Calculated properties

crystal, space group, theory, formation energy per atom [eV/atom], lab value
rutile-type iron difluoride, -, hybrid DFT (HSE06), -2.60, formation enthalpy = -168 kcal/mol (rutile)
rhombohedral bismuth iron oxide, R3c, rVV10, -1.40, -
chalcopyrite AgInSe2, I-42d, DFT (PBEsol), -0.37, formation enthalpy = -241.8 kJ/mol
hexagonal Ba₄Ge₃S₉Cl₂, P6₃, DFT (PBE), -1.41, -
PbBrF, P4/nmm, r2SCAN+D4, -1.88, -
cementite (triiron carbide), -, hybrid DFT (HSE06), 0.24, "formation enthalpy = 25.1 kJ/mol, or 0.065 eV/atom (298 K)"
orthorhombic dinickel silicide (Ni₂Si), Pnma, DFT (r2SCAN), -0.52, "formation enthalpy = -34.1 kcal/mol (orthorhombic, 298 K)"
Ce2O3, P-3m1, DFT (PBEsol), -3.31, "formation enthalpy = -435 kcal/mol (298 K, combustion calorimetry)"
monoclinic Na₇Co₂O₆ (sodium cobalt oxide), C2/c, RPBE, -1.17, -
D03 trimanganese silicide, -, optB86b-vdW, -0.34, "formation enthalpy = -103 kJ/mol, or -0.268 eV/atom (298 K)"
CaB6, Pm-3m, revPBE, -0.41, formation enthalpy = -28.6 kcal/mol (298 K)
Mn2SiO4, Pnma, DFT (r2SCAN), -2.42, "formation enthalpy = -413.5 kcal/mol (tephroite, 298 K)"
1T-titanium(IV) selenide, P3̄m1, r2SCAN+D4, -1.31, -
orthorhombic potassium trihydrogen selenite (KH₃Se₂O₆), Pbcn, r2SCAN+D4, -1.12, "formation enthalpy = -1329.1 kJ/mol (polycrystal, 298.15 K, solution calorimetry)"
paraelectric caesium dihydrogen phosphate, -, B3LYP, -1.91, formation enthalpy = -374 kcal/mol (298 K)
triclinic niobium(V) iodide (NbI₅), P1̄, vdW-DF2, -0.49, NbI5 (phase not stated): formation enthalpy = -270.3 kJ/mol (298 K)